PBE0@PBE run on Na2In2S3 [C2/m], -0.8% isotropic strain within the (010) plane finished: theoretical bandgap = 2.78 eV
PET-MAD-S 1.6 (machine-learned potential) run on GeSn5N8 [I-4] finished: Hill shear modulus = 50.42 GPa, Young's modulus (Voigt–Reuss–Hill average) = 131.6 GPa, c11 = 139.6 GPa, c12 = 106.2 GPa, c13 = 90.86 GPa, c33 = 159.8 GPa
MS2 run on Hf2Nb3 [Fmmm], +0.75% isotropic strain within the (100) plane finished: N(E) within ~0.2 eV of EF = 1.560 states/eV per atom
DFT-LDA run on Sn3P4 [P63/m] finished: lowest optical phonon frequency at Γ (imaginary shown as negative) = -146.2 cm^-1
DFT (PBE) run on VS2, sheet, on the lattice of TaS2 finished: E_vac − E_CBM = 5.85 eV
DFT-LDA run on TaVS5 [I4mm] (remark: doubtful: it includes the strain energy of another functional's geometry) finished: ΔEf = -0.46 eV per atom
r2SCAN meta-GGA run on InGa2Sb3 [I-4m2], +2.4% (100) biaxial strain, out-of-plane dimension fixed (remark: without LO-TO splitting) finished: highest phonon wavenumber at q = 0 (without LO–TO splitting) = 204 cm^-1
AM05 run on La2YAlO6 [P-6m2], on the lattice of La2ScAlO6 finished: electron effective mass = 0.75 m_e
GFN1-xTB (tight binding) run on SnSi3 [Fmm2], -1.5% isotropic strain within the (010) plane finished: lowest optical phonon frequency at Γ (imaginary shown as negative) = 68.47 cm^-1
PET-OMAD-S (machine-learned potential) run on AuBiIn [F-43m] finished: Hill shear modulus = 2.53 GPa, Young's modulus (Voigt–Reuss–Hill average) = 7.51 GPa, c11 = 80.03 GPa, c12 = 63.54 GPa, c44 = 0.82 GPa, Poisson's ratio (Voigt–Reuss–Hill average) = 0.482
DFT-LDA run on GeZnO2 [P4mm] finished: theoretical bandgap = 1.48 eV
r2SCAN meta-GGA run on TiMoN2 [P-3m1], under 7.5 GPa finished: N(E) within ~0.2 eV of EF = 0.284 states/eV per atom
SevenNet-0 (machine-learned potential) run on Hf3Ni2Si3 [Cmcm], +1.6% (010) biaxial strain, out-of-plane dimension fixed finished: strain energy = 8.325 meV atom⁻¹, mean in-plane stress σ∥ (positive = tensile) = 5.220 GPa
r2SCAN meta-GGA run on Mg3Zn3S5Se [P3m1], uniaxial [11-20] strain of -0.75% finished: lattice parameter along the a axis = 3.937 Å, unit-cell edge length c = 19.33 Å, density ρ = 3.271 g cm⁻³, ⟨dNN⟩ = 2.385 Å, shortest S–neighbor distance in the first coordination shell = 2.331 Å, longest S–neighbour distance in the first coordination sphere = 2.452 Å
DFT (PBE) run on Tb2Mn14Ga3C2 [P-1] finished: lattice parameter along the a axis = 6.507 Å, cell length b = 6.573 Å, unit-cell edge length c = 6.586 Å
LAK run on Si6GeC5 [P31m], uniaxial [11-20] strain of +3% finished: harmonic average of the effective mass of holes over crystal directions = 0.518 m_e
DFT (PBEsol) run on tin nitride [P31c] (remark: doubtful: the gap is so narrow that the bands may be inverted) finished: harmonic average of the effective mass of holes over crystal directions = 1.489 m_e
r2SCAN meta-GGA run on Cd4S2TeSe [P1] finished: mean atomic volume = 28.5 Å3/atom
DFT (PBEsol) run on InAlS3 [R-3] finished: harmonic average of the effective mass of holes over crystal directions = 0.666 m_e, Hill shear modulus = 35.88 GPa, Young's modulus (Voigt–Reuss–Hill average) = 94.97 GPa, c11 = 151.7 GPa, c12 = 72.92 GPa
r2SCAN meta-GGA run on orthorhombic perovskite sodium zinc fluoride, -1.5% isotropic strain within the (001) plane finished: electron effective mass = 0.50 m_e
DFT (PBE) run on rhombohedral KNbO3 [R3m], +1.6% biaxial strain in the (0001) plane, other dimensions held finished: ⟨dNN⟩ = 2.068 Å, shortest O–neighbor distance in the first coordination shell = 1.887 Å, longest O–neighbour distance in the first coordination sphere = 1.887 Å
DFT (PBEsol) run on Sc3Ga5BAl3N12 [P31m], -3% biaxial strain in the (10-10) plane, other dimensions held finished: strain energy = 28.69 meV atom⁻¹, mean in-plane stress σ∥ (positive = tensile) = -14.31 GPa
PET-OMat-S (machine-learned potential) run on RbGaO2 [Fd-3m], -2% biaxial strain in the (001) plane finished: mean atomic volume = 18.7 Å3/atom
DFT (PBEsol) run on AuZn [Fd-3m] finished: lowest optical phonon frequency at Γ (imaginary shown as negative) = 101.4 cm^-1